When Bi6WO12 (R-3, rhombohedral) is calculated with r2SCAN+rVV10, the electron effective mass is 1.12 m_0. We ran DFT (r2SCAN) on Cu2InBSe4 (C2, monoclinic) (spin-restricted) and found that its E_form is -0.35 eV atom⁻¹. When Y11Al20MoO48 (F222, orthorhombic) is calculated with r2SCAN0, the computed direct band gap is 3.78 eV, the mass density is 4.68 g cm⁻³ and the energy relative to the most stable decomposition products is 17 meV atom⁻¹. When Sb at infinite dilution in HfCoGe2 (P4/nmm, tetragonal) is calculated with DFT (r2SCAN), the solution energy of Sb is 0.26 eV, the enthalpy of dissolution per Sb atom at saturation is 0.45 eV, the change in supercell volume due to one Sb atom is 7.2 Å3 and the solution enthalpy difference (at saturation minus from the element) is 0.19 eV. When pyrite-type RuTe2 (210) is calculated with r2SCAN+rVV10, the surface energy γ is 1.42 J m-2. We ran r2SCAN+rVV10 on YIn2Te4 (R-3m, rhombohedral) and found that its modulus of rigidity (G) is 6 GPa and its elastic modulus (E) is 17 GPa. When Tc5Si3 (I4/mcm, tetragonal) is calculated with DFT-PBEsol, the volume is 13.2 Å³ per atom. We ran r2SCAN+U with 3 eV on V on Al2VO5 (Cmcm, orthorhombic) (element: O, u: V 3) and found that its energy to create one oxygen vacancy on a crystal facet is 2.03 eV.